gas-phase dissociation Sn(OtBu) → Sn + OtBu by PBE0-D3(BJ)//ωB97X-D3(BJ) (remark: not checked against measurements; an atom's spin-orbit lowering may be too small) -> bond dissociation energy at 0 K 3.13 eV
the gas-phase dissociation Ru(acac) → Ru + acac, acac: acetylacetonato by ωB97M-V//ωB97X-D3(BJ) (remark: not checked against measurements; a ground state's spin is unsure; an atom's spin-orbit lowering may be too small) -> bond dissociation energy at 0 K 3.47 eV
gas-phase CH2(SiH3)2 fragmenting into SiH3CHSiH3 and atomic hydrogen, parent molecule: 1,3-disilapropane by ωB97M-V//ωB97X-D3(BJ) (remark: not checked against measurements) -> bond dissociation energy at 0 K 4.20 eV
gas-phase dissociation SiH(NMe2) → SiH + NMe2 by ωB97M-V//ωB97X-D3(BJ) (remark: not checked against measurements) -> bond dissociation energy at 0 K 4.10 eV
gas-phase dissociation InCl3(NHMe2) → InCl3 + HNMe2 by r2SCAN-D4//ωB97X-D3(BJ) (remark: not checked against measurements) -> bond dissociation energy at 0 K 1.51 eV
the gas-phase dissociation Hdmap → (CH3)2NCH2CHCH3 + OH, parent molecule: 1-dimethylamino-2-propanol by ωB97M-V//ωB97X-D3(BJ) (remark: not checked against measurements) -> bond dissociation energy at 0 K 4.12 eV
vapor-phase SiH2(NH2)2 splitting into neutral SiH2(NH2) and NH2 fragments by PBE0-D3(BJ)//ωB97X-D3(BJ) (remark: not checked against measurements) -> bond dissociation energy at 0 K 4.36 eV
vapor-phase Pt(PF3)4 splitting into neutral Pt(PF3)3 and PF3 fragments by PBE0-D3(BJ)//ωB97X-D3(BJ) (remark: not checked against measurements) -> bond dissociation energy at 0 K 1.36 eV
vapor-phase Mo(CO)4(PH3) splitting into neutral Mo(CO)4 and PH3 fragments by B2GP-PLYP-D3(BJ)//ωB97X-D3(BJ) (remark: not checked against measurements) -> bond dissociation energy at 0 K 1.52 eV
gas-phase dissociation Te(NMe2)(OH) → Te(NMe2) + OH by ωB97M-V//ωB97X-D3(BJ) (remark: not checked against measurements) -> bond dissociation energy at 0 K 2.71 eV
the gas-phase dissociation ScHEt2 → ScHEt + C2H5 by ωB97M-V//ωB97X-D3(BJ) (remark: not checked against measurements) -> bond dissociation energy at 0 K 2.86 eV
gas-phase Al(CF3)Cl fragmenting into Al(CF3) and atomic chlorine by CCSD(T)//ωB97X-D3(BJ) (remark: not checked against measurements) -> bond dissociation energy at 0 K 3.33 eV